Simulation summary

## rhombohedral Cu₃VS₃Se (R3m)
MACE-MPA-0 (machine-learned potential) results
remark: without LO-TO splitting
highest zone-center phonon frequency: 412 cm-1

## monoclinic Ti-Ta-W-Al compound Ti₄TaWAl₆ (C2/m)
HSE results
volume: 15.9 Å³/atom

## orthorhombic ordered Zr₀.₅Ti₃.₅CN (Imm2)
PET-MAD-S 1.6 (machine-learned potential) results
volume: 13.2 Å³/atom

## hexagonal magnesium palladium aluminum germanide Mg₃PdAl₃Ge₂ (P6̄2m)
GGA-PBEsol results
theoretical band gap: 0.00 eV

## cubic barium rhodium vanadium oxide Ba₂RhVO₆ (Fm3̄m)
DFT-LDA results
remark: without LO-TO splitting
highest zone-center phonon frequency: 729 cm-1

## rhombohedral strontium bismuth hafnium oxide SrBi₂HfO₆ (R3), at 6 GPa
TASK results
theoretical band gap: 4.44 eV

## Pb3STe2 (C2/m)
HSE results
theoretical band gap: 0.99 eV

## rhombohedral titanium zirconium vanadium carbide Ti₄ZrV₃C₄ (R3m)
PET-OMAD-S (machine-learned potential) results
volume: 12.6 Å³/atom